Q: What does PBEsol ΔSCF on r2SCAN geometries give for a complex of an oxygen vacancy and an oxygen vacancy in alpha-SnO (charge 0, atom: Sn with 2 O at 2.30 to 2.33 Å, 2.1 Å from the defect) (remark: such values missed their lab check, which had only other elements; less sure, as charge may have moved towards the hole)?
A: The EB(Sn 3d) − EB(Sn 3d, perfect crystal) is -0.76 eV.

Q: What does PBEsol ΔSCF on r2SCAN geometries give for a complex of gallium-site tin and a nitrogen vacancy in hexagonal GaN (charge 0, atom: Sn with 3 N at 2.11 to 2.17 Å, part of the defect) (remark: such values missed their lab check, which had only other elements)?
A: The Sn 3d XPS chemical shift vs. Sn on the Ga site (q = +1) is -1.23 eV.

Task: estimate the r2SCAN ΔSCF result for a complex of substitutional carbon and substitutional tin in diamond cubic Si (Fd3̄m, No. 227) (charge 0, atom: Sn with 1 C at 2.28 Å and 3 Si at 2.57 Å, part of the defect) (remark: such values missed their lab check, which had only other elements; one k-point can split like atoms by about 0.3 eV).
Answer: Sn 3d XPS chemical shift vs. Sn on the Si site (q = 0) 0.41 eV, initial-state contribution to the Sn 3d core-level shift relative to substitutional Sn on the Si site in charge state 0 0.34 eV and Sn 3d XPS shift due to final-state effects (referenced to tin substituting for silicon in the 0 charge state) 0.07 eV

Q: What does HSE06 ΔSCF on r2SCAN geometries give for a complex of gallium-site tin and an oxygen vacancy in beta-Ga₂O₃ (charge +1, on the O site with 3 Ga at 1.84 to 1.94 Å and the Ga site with 4 O at 1.84 to 1.87 Å, atom: Sn with 3 O at 2.05 to 2.08 Å, part of the defect) (remark: such values missed their lab check, which had only other elements)?
A: The Sn 3d XPS chemical shift vs. Sn on the Ga site (q = +1) is -0.69 eV.

Q: What does HSE06 ΔSCF on r2SCAN geometries give for oxygen-site carbon in cassiterite (SnO₂) (charge +2, atom: Sn with 3 O at 2.02 to 2.32 Å and 1 C at 2.10 Å, 1.2 Å from the defect) (remark: such values missed their lab check, which had only other elements)?
A: The EB(Sn 3d) − EB(Sn 3d, perfect crystal) is 0.22 eV.

Q: What does r2SCAN ΔSCF give for a complex of indium-site tin and a zinc vacancy in monoclinic ZnGaInO₄ (P2/m, No. 10) (Ga and Zn ordered in rows, charge -1, on the In site with 6 O at 2.17 to 2.23 Å, atom: Sn with 6 O at 2.02 to 2.16 Å, part of the defect) (remark: such values missed their lab check, which had only other elements)?
A: The Sn 3d XPS chemical shift vs. Sn on the Ga site (q = +1) is -0.95 eV, the initial-state contribution to the Sn 3d core-level shift relative to substitutional Sn on the Ga site in charge state +1 is -0.93 eV and the Sn 3d XPS shift due to final-state effects (referenced to tin substituting for gallium in the +1 charge state) is -0.02 eV.

Task: estimate the PBEsol ΔSCF on r2SCAN geometries result for a complex of oxygen-site nitrogen and silicon-site tin in low quartz (SiO₂) (charge -1, atom: Sn with 1 N at 1.90 Å and 3 O at 1.95 to 1.97 Å, part of the defect) (remark: such values missed their lab check, which had only other elements).
Answer: Sn 3d XPS chemical shift vs. Sn on the Si site (q = 0) -2.05 eV

Task: estimate the PBEsol ΔSCF on r2SCAN geometries result for a complex of hafnium-site tin and interstitial nitrogen in m-HfO₂ (charge -3, on the O site with 3 Hf at 2.04 to 2.14 Å, atom: Sn with 6 O at 2.04 to 2.32 Å and 1 N at 2.14 Å, part of the defect) (remark: such values missed their lab check, which had only other elements).
Answer: Sn 3d XPS chemical shift vs. Sn on the Hf site (q = 0) -0.85 eV